First-principles data

Task: estimate the r2SCAN meta-GGA result for Ta4CN3 (Pm, no. 6).
Answer: first-shell ⟨d⟩ at the Ta site 2.167 Å